Simulation summary

Compound & Space group & Method & Result \\
\hline
Nb3CAs & Pnma & r2SCAN meta-GGA & formation energy -0.66 eV per atom \\
KCuFe$_2$Se$_4$ & P2 & r2SCAN+rVV10 & density 4.27 g/cm³; energy above competing phases 17 meV/atom; cohesive energy 3.83 eV/atom \\
Ra$_2$TiO$_3$(TeO$_3$) & R3m & r2SCAN meta-GGA & formation energy -2.59 eV per atom \\
K$_2$CoO$_3$ & Cmcm & r2SCAN+U & density 2.85 g/cm³ \\
CsMo(CO$_3$)$_2$ & R$\bar{3}$ & r2SCAN meta-GGA & density 3.90 g/cm³; energy above competing phases 75 meV/atom; cohesive energy 5.53 eV/atom \\
Gd$_2$Rh$_3$Si$_5$ & Ibam & r2SCAN meta-GGA & density 7.70 g/cm³; energy above competing phases -18 meV/atom; cohesive energy 5.77 eV/atom; states at Fermi level 0.40 per eV per atom \\
MgFeRhS4 & Imma & r2SCAN meta-GGA & density 4.05 g/cm³; energy above competing phases 69 meV/atom; cohesive energy 4.20 eV/atom \\
Rb7Pd4O8 & C2/m & r2SCAN meta-GGA & volume 19.3 Å³ per atom \\
RbYMnF6 & F-43m & r2SCAN+U & volume 17.6 Å³ per atom \\
Ba$_2$Os$_3$Ir$_9$P$_4$ & I4mm & r2SCAN meta-GGA & magnetic moment 0.00 μB per atom \\
Th$_3$SbO$_6$ & R3m & r2SCAN+rVV10 & volume 16.7 Å³ per atom \\
Cs3AgI4 & P-421c & GGA-PBE & magnetic moment 0.00 μB per atom \\